DFT results

Ir5Rh4Co [No. 123], Ag-on-Ir substitution (Ag_{Ir}) (site 2 of 3), x_Ag = 10% by DFT-r2SCAN => DOS within ~0.4 eV of EF 1.090 states/eV per atom, spin polarisation in the vicinity of the Fermi level -4.44 %, total spin moment per cell 5.462 Bohr magnetons, largest local spin magnetic moment μ_spin 2.067 Bohr magnetons